DFT results

Si(100)-(2×1), with one OH and one H on each dimer, and every OH on the same side of the row, surface Si atom (bonded to O and 2 Si, and to O of the adsorbate; 1.4 Å below the adsorbate-free surface's top heavy atom) beside reacted MeSO3H (split into CH4O2S (with no bond to the surface) and O (on Si)), coverage 0.85 per nm² | r2SCAN+rVV10 (remark: other products may be lower) | bond distance R(Si–O): 1.65 Å | shortest Si–Si bond: 2.35 Å | d_max(Si–Si): 2.37 Å | Si(surface)-O(adsorbate) bond distance: 1.65 Å